When a Cl atom (bonded to Si; one of 2 alike) of intact adsorbed SiCl4 on clean monoclinic HfO2(001) surface (coverage 0.95 per nm²) is calculated with HSE06 ΔSCF on r2SCAN+rVV10 geometries (remark: not checked against measurements; the surface is metastable, as it has a lower form; at best metastable, as a reacted form is lower), the core-level Cl 2p3/2 binding-energy shift (relative to Cl bonded to Si in gaseous SiCl4) is -3.52 eV.